Calculated properties

Crystal  Method  Work per unit area to separate the interface into two free surfaces [J m-2]  Shortest nearest-neighbor distance across the interface [Å]  Interface dipole barrier [eV]
Fm-3m NaI(100) grown on I4/mmm Ca4Bi2O(001)  r²SCAN+rVV10  0.646  3.15  -0.373
Fm-3m RbBr(100) grown on I41/amd TiO2(112)  r²SCAN+rVV10  0.236  2.57  -1.16